Computed values

* Si7Sn3 [R3m]: GFN1-xTB (tight binding) shear modulus (Hill average) 31.99 GPa, Young's modulus (Hill average) 83.21 GPa, elastic constant C11 114.1 GPa, elastic constant C12 45.27 GPa, elastic constant C13 42.17 GPa, elastic constant C33 140.5 GPa
* Ti2W3Cu [C2], at 12 GPa: GGA-PBEsol longest distance from W to its first shell of neighbours 2.878 Å, change in volume -4.982 %
* rock-salt magnesium oxide, biaxially strained by +3% in the (001) plane: CHGNet 0.3.0 (machine-learned potential) energy relative to the unstrained cell 12.23 meV/atom, mean in-plane stress, positive in tension 6.550 GPa
* C4In4Th [I4/m]: GGA-PBEsol lowest optical phonon at the zone centre (negative if imaginary) -50.55 cm⁻¹
* alpha-FeHO2, +1% axial strain in the [100] direction: GGA-PBE electron effective mass 2.52 m_e
* In2Ga2Se3Te [Fmm2], +3.6% shear strain between [010] and [001]: GGA-PBEsol computed band gap 0.00 eV
* Ba2O6SnTi [P4/mmm], +4.5% axial strain in the [110] direction: LAK volume 14.2 Å³/atom
* Ge3Si5 [P-43m], -2.25% axial strain in the [110] direction: SevenNet-0 (machine-learned potential) energy relative to the unstrained cell 3.336 meV/atom, uniaxial stress, positive in tension -2.216 GPa